Calculations on a substitutional chlorine impurity (Cl_O) in amorphous In-Ga-Zn-O of composition In:Ga:Zn = 5:1:6 (at an O site originally bonded to Zn at 1.90 Å, Zn at 1.93 Å, In at 2.09 Å, Fermi level at the conduction band minimum, against ½Cl2 and ½O2) with DD-PBE0 (remark: a learned potential made the glass; not checked against measurements; one site in one model; the ion has left its site, so it's more like an interstitial near a neutral vacancy; includes a lasting rearrangement of the glass) yield a formation energy at charge -1 of 3.00 eV.

Calculations on single yttrium adatom on suspended monolayer WS2 (1H polytype) without defects (where it lands) with r2SCAN+rVV10 (remark: this method missed its lab check) yield a perpendicular distance from the mid-plane of the sheet of 3.48 Å.

With ωB97X-D3(BJ), we obtain for the gas-phase ligand-exchange reaction Si(OCH3)4 + Si2H6 → SiH(OCH3)3 + CH3OSiH2SiH3 an entropy of activation at 298 K and 1 bar (singlet pathway, from separated reactants) of -189.1 J/(mol K) and a ΔE_ZPE (singlet TS minus separated reactants) of 10.9 kJ mol⁻¹.

With ωB97M-V//ωB97X-D3(BJ), we obtain for the gas-phase dissociative ionization e⁻ + BMeCl2 → BCl2 + CH3⁺ + 2 e⁻ (remark: not checked against measurements) a 0 K thermochemical limit for the reaction of 14.35 eV.

Calculations on the Fe + Te system (two neutral atoms in free space) (lowest electronic state found) with scalar-relativistic r2SCAN yield an energy of the second-lowest electron configuration found relative to the lowest at r = 0.35 Å of 0.28 eV, an energy of the second-lowest electron configuration found relative to the lowest at r = 0.45 Å of 0.77 eV, an energy of the second-lowest electron configuration found relative to the lowest at r = 0.5 Å of 0.71 eV, an energy of the second-lowest electron configuration found relative to the lowest at r = 0.6 Å of 0.99 eV, an energy of the second-lowest electron configuration found relative to the lowest at r = 0.7 Å of 0.42 eV and an energy of the second-lowest electron configuration found relative to the lowest at r = 0.8 Å of 0.78 eV.

With rev-vdW-DF2 on r2SCAN+rVV10 geometries, we obtain for one He atom in porous carbon-doped oxide (SiCOH) with a methyl-to-silicon ratio of 2:3 (Si27C18O45H54 supercell) (at one cell's lowest site, centred 2.72 Å from the nearest atom of the undisturbed glass, closest contact He to H 2.75 Å) (remark: not checked against measurements; the glass is a bond-switching model) an incorporation energy relative to the isolated gas species (negative if bound) of -0.04 eV.

With harmonic transition-state theory on optB88-vdW//rev-vdW-DF2, we obtain for breakdown of CH2CN already adsorbed on Ni/Si-terminated NiSi(111) into CH2* and CN* (remark: the same calculation in rev-vdW-DF2 missed its lab check on barriers) a base-10 logarithm of the forward reaction rate constant in s⁻¹ at 200 °C of -7.6, a base-10 logarithm of the forward reaction rate constant in s⁻¹ at 300 °C of -4.0, a base-10 logarithm of the forward reaction rate constant in s⁻¹ at 400 °C of -1.4 and a log10 of the reverse rate constant in s⁻¹ at 300 °C, per site at unit coverages of -2.6.

Calculations on Be-substituted wurtzite ZnO (8.33% cation-site substitution) ((0001) film at -1% biaxial strain, one quasi-random Zn44Be4O48 cell) with r2SCAN+rVV10 yield a density of 5.741 g/cc, an effective polar phonon frequency (⊥ c) of 429 cm⁻¹ and an effective frequency of polar phonons polarised along c of 414 cm⁻¹.

With scalar-relativistic r2SCAN, we obtain for an isolated pair of neutral Al and Fe atoms (lowest electronic state found, spin-unrestricted) an expectation value of S² at a separation of 1.6 Å of 3.99, an expectation value of S² at a separation of 1.8 Å of 4.21, an expectation value of S² at a separation of 2 Å of 4.02 and an expectation value of S² at a separation of 2.2 Å of 4.14.

With harmonic transition-state theory on RPBE//rev-vdW-DF2, we obtain for the reaction AlHF2* → AlF2* + H* on Ir(111) (remark: a bond is so stretched that an adsorbate may be little more than its pieces; no saddle was found on the path) a base-10 logarithm of the forward reaction rate constant in s⁻¹ at 200 °C of 11.8, a base-10 logarithm of the forward reaction rate constant in s⁻¹ at 300 °C of 12.2 and a base-10 logarithm of the forward reaction rate constant in s⁻¹ at 400 °C of 12.5.

Calculations on a Li-for-Ga substitution (Li_Ga) in beta-Ga2O3 (on the Ga site with 4 O neighbours at a mean 1.84 Å, net spin 2 μB at charge 0 and 1 μB at charge -1) with HISS (remark: this method missed its lab check) yield a (0/-1) thermodynamic transition level above the valence band edge of 1.97 eV and a (0/-1) thermodynamic transition level below the conduction band edge of 3.42 eV.

With HSE06 on r2SCAN+rVV10 geometries, we obtain for the Yb-for-Li substitution at a (11-20)-plane 180° domain wall in the R3c phase of LiNbO3 (the Y wall, charge +2, defect at (0.25, 0.25, 0.25) of the non-polar parent's rhombohedral cell, one defect per 82 Å² of wall) (remark: not checked against measurements; uncorrected for its images' field, which can attract the wall) an energy barrier for the DW to step through the point defect, easy direction of motion of 0.200 eV, a domain-wall step barrier through the defect, harder direction of 0.204 eV, an overall energy barrier for the domain wall to pass the defect, easier direction of 0.286 eV and an overall activation energy for the domain wall to cross the defect, harder direction of 0.315 eV.

With DFT-r2SCAN, we obtain for a Ga atom (bonded to 4 O; 3.19 Å from the defect) at an O vacancy holding one H (charge -1; as H on metal; the missing O was bonded to 1 In, 2 Ga and 1 Zn; nearest metals Ga at 1.7 Å, Ga at 1.7 Å, Zn at 1.9 Å, In at 2.6 Å and Ga at 3.2 Å) in amorphous In-Ga-Zn oxide (In:Ga:Zn = 1:3:6) (remark: such values missed their lab check; a learned potential made the glass; metals trap two of the electrons, and in HSE06 such forms are almost never as stable as charge +1) a C_Q (e²qQ/h) of ⁷¹Ga of 9.5 MHz and an electric-field-gradient (EFG) asymmetry η of 0.75.

With CCSD(T)//ωB97X-D3(BJ), we obtain for gaseous CH2I (name: iodomethyl radical) an adiabatic ionisation energy of 8.26 eV.

Calculations on the (0001) intrinsic stacking fault with ...ABABCACA... stacking in indium nitride (InN) (P6_3mc) (with 2×10²⁰ free electrons per cm³) with DFT-r2SCAN (remark: not checked against measurements) yield a fault energy per unit area of 81.5 mJ/m².

With rev-vdW-DF2, we obtain for Ru_Pt in Pt(111) (site depth 4.6 Å) (remark: this method missed its lab check on pure metals) a formation energy of substitutional Ru on the Pt site (referenced to the elemental solids) of 0.00 eV.

With PBEsol + Boltzmann transport with a constant mean free path, we obtain for BiPdSe (P213) (r2SCAN structure) (remark: the same calculation in r2SCAN missed its lab check; the mean Hall coefficient's sign depends on the scattering that is assumed) an ordinary Hall coefficient for ωcτ ≪ 1 at 295 K (RH < 0 for electrons) of 6.79 ×10⁻¹⁰ m³/C.

Calculations on layered hexagonal (held flat) AlN with Y on 50% of the cation sites (stress-free, one quasi-random Al24Y24N48 cell) with DFT-PBEsol (remark: not checked against measurements) yield an energy relative to the wurtzite-type (B4) structure of 113.6 meV per formula unit.

With rev-vdW-DF2, we obtain for a 4-layer-thick MoSe2 sheet with an AbA-BcB-CaC-AbA stacking arrangement (sites lettered from the bottom, anions in capitals) (remark: not checked against measurements) a computed E_gap of 0.9 eV.

Calculations on W on Si's site in 4H-SiC (P63mc) (4H polytype, charge +1, spin 1/2, on the quasi-cubic site of Si, about Cs symmetry, nucleus: Si with 4 C at 1.87 to 1.90 Å, 3.09 Å from the atom with the most spin) with PBEsol on HSE06 geometries yield a spin density integrated over the atom's Voronoi cell of 0.024 electrons.

Calculations on an In atom (neighbours O at 2.08, 2.09, 2.10, 2.18 and 2.31 Å; nearest metal Ga at 3.04 Å; 2.56 Å from the defect) at an O vacancy (charge +1; the missing O was bonded to 1 In, 1 Ga and 1 Zn; nearest metals Zn at 1.7 Å, Ga at 1.9 Å, In at 2.6 Å, Ga at 3.0 Å and Ga at 3.0 Å) in amorphous In-Ga-Zn oxide (In:Ga:Zn = 1:3:2) with HSE06 on r2SCAN geometries (remark: not checked against measurements; a learned potential made the glass; this method's Ga and In couplings were 30 to 70% too small in two measured radicals; the isotropic part lacks core polarization; this form is never the stable one in HSE06) yield an a_iso(¹¹⁵In) of 54.1 MHz, a smallest-magnitude principal value of the ¹¹⁵In hyperfine tensor of 52.5 MHz, a second-strongest principal hyperfine coupling to the indium-115 nucleus of 53.0 MHz and a ¹¹⁵In hyperfine coupling tensor principal component (largest in magnitude) of 56.9 MHz.

Calculations on O_i defect in amorphous In-Zn oxide, cation ratio In:Zn = 5:1 (at a site where it rests at charge 0 as a peroxide ion, with O bonded to In at 2.31 Å, In at 2.36 Å, In at 2.42 Å, and O bonded to Zn at 2.06 Å, In at 2.20 Å, In at 2.39 Å) with HSE06 (relaxed in HSE06) (remark: a learned potential made the glass; not checked against measurements, and a related check on crystals missed; one site in one model; a lower form of another sort isn't counted) yield an effective correlation energy U of -1.30 eV.

With r2SCAN-D4/SMD//B3LYP-D4 with no outer waters, we obtain for the aqueous half-reaction [Au(OH)3(H2O)] + 2 H⁺ + 2 e⁻ ⇌ [Au(OH)(H2O)] + 2 H2O (remark: the same calculation in ωB97M-V/SMD missed its lab check; the method's mean absolute error on like measurements is 0.26 V) a standard potential E° vs. SHE of 1.04 V.

With one-shot HSE06 on r2SCAN+rVV10 orbitals and geometries, we obtain for a free-standing (010) film of 6 cation layers cut from polar orthorhombic (Pca21) HfO2 (polar axis c, with 3 H2O taken up on each face per 26 Å² cell) (remark: this method missed its lab check; some molecules are loosely bound and turn easily; sensitive to the arrangement of H; the k-mesh can miss a band edge) an ionization energy (IE) from the bulk VBM to the higher of the two faces' vacuum levels of 7.22 eV and an ionization energy (IE) from the bulk VBM to the lower of the two faces' vacuum levels of 7.17 eV.

With DFT-r2SCAN, we obtain for the Y-Ru-Ga compound YRuGa3 (Pm-3m) (r2SCAN structure) a ρ₀λ product (constant mean free path approximation) of 21.6 ×10⁻¹⁶ Ω m².

Calculations on a La-for-Ga substitution (La_Ga) in wurtzite GaN with DFT-HSE06 (remark: less sure for a partly filled d or f shell; a charge may not be stable; the host's gap may be too narrow) yield a (+1/0) thermodynamic transition level above the valence band edge of 0.06 eV and a (+1/0) thermodynamic transition level below the conduction band edge of 3.15 eV.

With PBE0-D3(BJ)//ωB97X-D3(BJ), we obtain for gaseous HNSi (name: iminosilylene) an IE_v of 10.40 eV and an adiabatic ionisation energy of 10.09 eV.

Calculations on the reaction RuF* → Ru* + F* on Ru(0001) precovered with 5.9 N per nm² (1.02 nm² cell) with r2SCAN+rVV10//rev-vdW-DF2 (remark: this method puts whole depositions too far uphill) yield an energy change of the surface reaction, each species adsorbed on its own of 0.74 eV.

With HSE06 on r2SCAN geometries, we obtain for a Ga atom (bonded to 4 O; 3.71 Å from the defect) at an O vacancy holding one H (charge +1; as H on metal; the missing O was bonded to 3 In; nearest metals In at 2.0 Å, In at 2.3 Å, In at 2.5 Å, Zn at 3.6 Å and In at 3.7 Å) in a-In–Ga–Zn–O with cation ratio In:Ga:Zn = 3:1:2 (remark: such values missed their lab check; a learned potential made the glass) a C_Q (e²qQ/h) of ⁷¹Ga of 11.9 MHz.

Calculations on one Rh atom on free-standing monolayer 1H-MoS2 with O substituting both S atoms of one column with r2SCAN+rVV10 (remark: not checked against measurements) yield a barrier to cross the sheet from its landing position of 3.28 eV.

Calculations on the gas-phase dissociative electron attachment e⁻ + W(SiMe3)F5 → WF5 + SiMe3⁻ with PBE0-D3(BJ)//ωB97X-D3(BJ) (remark: not checked against measurements) yield a 0 K thermochemical limit for the reaction of 1.18 eV.

Calculations on substitutional Sc on the Al site at the 180° domain wall lying in the (10-10) plane of wurtzite AlN (the zigzag inversion boundary IDB*, charge 0, one defect per 93 Å² of wall, wall moving held flat) with LDA on r2SCAN+rVV10 geometries (remark: not checked against measurements) yield an energy barrier for the DW to step through the point defect, easy direction of motion of 2.910 eV, a domain-wall step barrier through the defect, harder direction of 3.033 eV, an overall energy barrier for the domain wall to pass the defect, easier direction of 3.070 eV, an overall activation energy for the domain wall to cross the defect, harder direction of 3.086 eV and a clean-wall barrier for an equal wall area of 2.976 eV.